First-principles data

Compound; Symmetry; Case; Theory; Density of states N(E) averaged over approximately E_F ± 0.4 eV [states/eV per atom]; Total spin moment m_s of the cell [Bohr magnetons]; Maximum spin magnetic moment on a single atom [Bohr magnetons]
USbBi; P4/nmm; As substituting for Bi, 1 in 8; DFT (PBEsol); 2.210; 0.002; 1.933